DFT results

Calculations on FeB-type YPt with r²SCAN+rVV10 yield a magnetization M of 0.00 μB per atom.
Calculations on Ti2CBr2 (R-3m, #166) with r²SCAN+rVV10 yield a magnetization M of 0.00 μB per atom.
Calculations on CuSe3Br (Pmna, #53) with r²SCAN+rVV10 yield a magnetization M of 0.00 μB per atom.
Calculations on Na2PtO2 (Immm) with r2SCAN yield a magnetization M of 0.00 μB per atom.
With r2SCAN, we obtain for TaBeB (P6_3/mmc, #194) a magnetization M of 0.00 μB per atom.
With r²SCAN+rVV10, we obtain for Ba2Ge2H (Pmmn, #59) a magnetization M of 0.06 μB per atom.
With r²SCAN+rVV10, we obtain for Rb2Sn2O3 (P21) a magnetization M of 0.00 μB per atom.
Calculations on KYNi4Ge4 (P4/mmm) with r2SCAN yield a magnetization M of 0.00 μB per atom.
Calculations on LaThTc3Os (P-3m1, #164) with PBE yield a magnetization M of 0.00 μB per atom.
With r²SCAN+rVV10, we obtain for Cs3Tl2Cl9 (P-3m1) a magnetization M of 0.00 μB per atom.
Calculations on Pd2In3Sn (Pn-3m, #224) with r2SCAN yield a magnetization M of 0.00 μB per atom.
With rev-vdW-DF2, we obtain for Zr2CBr2 MXene a magnetization M of 0.00 μB per atom.
Calculations on calcite-type InBO3 (R-3c) with r2SCAN yield a magnetization M of 0.00 μB per atom.
With r²SCAN+rVV10, we obtain for BaCuGe (P63/mmc) a magnetization M of 0.00 μB per atom.
Calculations on ReOs3B4 (P-6m2) with PBEsol yield a magnetization M of 0.00 μB per atom.
Calculations on Li2PtH6 (Fm-3m, #225) with r2SCAN yield a magnetization M of 0.00 μB per atom.